Computed values

We ran r²SCAN on the barium nickel chromium sulfide BaNiCrS₃ in Cmcm and found that its volume per atom is 19.9 Å^3/atom.

We ran r2SCAN+rVV10 on CsRbSnI6 in P4212 and found that its volume per atom is 42.8 Å^3/atom.

We ran HSE on BaHgInF7 in P1 and found that its volume per atom is 15.3 Å^3/atom.

We ran r²SCAN on the vanadium cobalt phosphide VCoP in Pnma and found that its volume per atom is 11.4 Å^3/atom.